{"formula": "intermetallic Pd3PbSn5(103)", "sg": "P4/nmm", "xc": "DFT (r2SCAN)", "surface energy [J/m²]": 0.58}
{"formula": "LiSbTe2(0001)", "sg": "R-3m", "xc": "r²SCAN+rVV10", "surface energy [J/m²]": 0.35}
{"formula": "Ca3WO6", "sg": "P21/c", "case": "(11-2) surface", "xc": "DFT (r2SCAN)", "surface energy [J/m²]": 1.20}
{"formula": "cesium palladium rhodium oxide CsPd2Rh2O8", "sg": "C2/m", "case": "(10-1) face", "xc": "DFT (r2SCAN)", "surface energy [J/m²]": 0.97}
{"formula": "Ta4Re4C", "sg": "P4/mmm", "case": "(001) surface", "xc": "DFT (r2SCAN)", "surface energy [J/m²]": 2.74}
{"formula": "GdBi6Ge5SbTe14(203)", "sg": "Cm", "xc": "r²SCAN+rVV10", "surface energy [J/m²]": 0.44}
{"formula": "Hf5Ti8Se12S14(0001)", "sg": "P-3m1", "xc": "r²SCAN+rVV10", "surface energy [J/m²]": 0.18}
{"formula": "Cs4Li4CrMo3O16(210)", "sg": "P-43m", "case": "spin-unpolarized", "xc": "r²SCAN+rVV10", "remark": "perhaps lowered by a distortion", "surface energy [J/m²]": 0.51}